Calculated properties

We ran HSE06 on Br on O's site in monoclinic HfO2 (P21/c) (on the 4e site with 3 Hf + 1 O neighbours at a mean 2.19 Å) (remark: this method missed its lab check on levels) and found that its zero-phonon transition energy for hole capture by the q = 0 defect is 5.20 eV, its reorganization energy for hole capture by the q = 0 defect is 0.87 eV, its average vibrational quantum for hole capture by a center of charge 0 is 64 meV, its lower limit on the Huang–Rhys factor for hole capture by a center of charge 0 is 13.6, its classical nonradiative hole-trapping barrier (defect charge 0 before capture) is 5.43 eV and its emission peak energy for radiative hole capture in charge state 0 is 4.34 eV.